At the HSE06-D3(BJ)//r²SCAN+rVV10 level, the reaction SiH4(g) → SiH3* + H* (dissociative adsorption) at the two atoms of one dimer (bare Si and bare Si) on 2×1-reconstructed clean Si(001) (surface cell area 2.36 nm²) (remark: r2SCAN+rVV10 missed its lab check on barriers) shows an activation energy with respect to the adsorbed reactant of 0.26 eV, a transition-state energy relative to the separated reactants of -0.24 eV and a reverse activation barrier E_a(rev) of 2.03 eV.
At the rev-vdW-DF2//r²SCAN+rVV10 level, the etch step *MoCl3 + *Cl → MoCl4(g) (the Mo is an adatom, and takes Cl from the terrace) on Mo(110) with 3.6 Cl per nm² on its terrace (1.12 nm² cell) (remark: not checked against measurements) shows an activation energy of 0.53 eV.
According to ωB97M-V//r²SCAN+rVV10, the reaction O-H* + O-Hf(OMe)3* → (O)2Hf(OMe)2* + MeOH (later ligand exchange; following O-H* + Hf(OMe)4 → O-Hf(OMe)3* + MeOH; the grafted Hf is bonded to one O and two OH of the surface) on amorphous SiO2 surface with an OH density of 4.1 nm⁻² (surface cell area 1.45 nm²) (remark: r2SCAN+rVV10 missed its lab check on barriers; one patch of a glass that a learned potential made) has an activation energy of 0.23 eV, a reverse reaction barrier relative to the adsorbed product state of 0.45 eV and an energetic span δE, max(E_j − E_i) with state j after state i, desorption included of 0.73 eV.
At the RPBE//r²SCAN+rVV10 level, the reaction N-H* + SiMe3(NEt2) → N-SiMe3* + HNEt2 (first ligand exchange) on β-Si3N4(0001) with 6.0 NH2 and 6.0 NH per nm² (1.50 nm² cell) (remark: r2SCAN+rVV10 missed its lab check on barriers; a higher saddle may lie on the way) shows an activation energy with respect to the adsorbed reactant of 2.42 eV and a transition-state energy relative to the separated reactants of 2.79 eV.
According to HSE06-D3(BJ)//r²SCAN+rVV10, the ligand transfer F* + HBr → Br* + HF, which hands Br to a top Zn atom (originally bonded to 4 F and 1 O) on fluorinated wurtzite ZnO(10-10), with 11.9 F per nm² (1.34 nm² cell) (remark: r2SCAN+rVV10 missed its lab check on barriers; a higher saddle may lie on the way; the saddle covers only a later part of the step; the surface is metastable, as it has a lower form) has a reaction barrier with respect to the adsorbed reactant of 0.08 eV, a transition-state energy relative to the separated reactants of -0.30 eV and a highest overall barrier between any state and a later state, with the desorption step counted of 0.17 eV.
At the r²SCAN+rVV10 level, the reaction Hf(NMe2)4 → Hf(NMe2)3* + NMe2* (Hf(NMe2)4 = tetrakis(dimethylamido)hafnium) on clean CoSi2(111) terminated by a Si-Co-Si trilayer (1.10 nm² surface unit cell) (remark: this method missed its lab check on barriers; crowded by its periodic images) shows an energy barrier with respect to the adsorbed state of 0.57 eV and a transition-state energy relative to the separated reactants of -3.31 eV.
At the RPBE//r²SCAN+rVV10 level, the reaction GeH4(g) → GeH3* + H* (dissociative adsorption; GeH3 goes to the N atom and H to the Ga atom) at two bonded surface atoms (bare Ga and bare N) on GaN(10-10) clean surface (surface cell area 1.32 nm²) (remark: r2SCAN+rVV10 missed its lab check on barriers) shows an activation energy with respect to the adsorbed reactant of 0.49 eV, a transition-state energy relative to the separated reactants of 0.57 eV, a reverse activation barrier E_a(rev) of 1.72 eV and an effective energy barrier (largest climb from any state to any later state on the path) of 0.57 eV.
According to ωB97M-V//r²SCAN+rVV10 with a CCSD(T) cluster correction, the reaction SiCl2(g) + CH3* → CH2(SiHCl2)* (insertion in a surface bond) at a surface Si atom on 4H-SiC(0001) with H on all other sites (H* on an Si next to the site, 0.98 nm² cell) (remark: not checked against measurements) has an activation energy with respect to the adsorbed reactant of 2.16 eV, a transition-state energy relative to the separated reactants of 1.80 eV, a reverse activation barrier E_a(rev) of 3.38 eV and an effective energy barrier (largest climb from any state to any later state on the path) of 2.16 eV.
According to ωB97M-V//r²SCAN+rVV10, the ligand transfer F* + AlCl(CH3)2 → Cl* + AlF(CH3)2, which hands Cl to a top Sc atom (originally bonded to 5 F) on ScF3(100) at its fivefold site (surface unit cell of 1.62 nm²) (remark: r2SCAN+rVV10 missed its lab check on barriers; a lower path may exist; no saddle was found) has a reaction barrier with respect to the adsorbed reactant of 2.09 eV.
At the RPBE//r²SCAN+rVV10 level, the etch step *WI + *I → WI2(g) (the W is an adatom, and takes I from the terrace) on W(110) with 3.5 I per nm² on its terrace (1.13 nm² cell) (remark: not checked against measurements; another form of the site takes a further ligand with no barrier) shows an activation energy of 0.11 eV and an activation energy of the reverse reaction, measured from the adsorbed products of 0.25 eV.
According to rev-vdW-DF2 on r²SCAN+rVV10 geometries, the reaction Hf-O + H2O → Hf-OH + H-O of one molecule with one Hf-O bond in amorphous HfSiO4 (at the bond with the lowest transition state found) (remark: barely checked against measurements; a learned potential made the glass; probably about 0.2 eV too low, to judge by coupled cluster on molecules; the search is unsure in glasses with a metal; the molecule may have easier ways to react; the attacked bond doesn't fully break) has an E_act with respect to the molecule's most favorable state next to the bond of 0.44 eV.
According to rev-vdW-DF2//r²SCAN+rVV10, the reaction Ru(tmm)(CO)3 → Ru(tmm)(CO)2* + CO* (Ru(tmm)(CO)3 = tricarbonyl(trimethylenemethane)ruthenium) on TiN(100) (clean surface) (1.16 nm² surface unit cell) (remark: r2SCAN+rVV10 missed its lab check on barriers) has an energy barrier with respect to the adsorbed state of 0.74 eV and a transition-state energy relative to the separated reactants of -0.30 eV.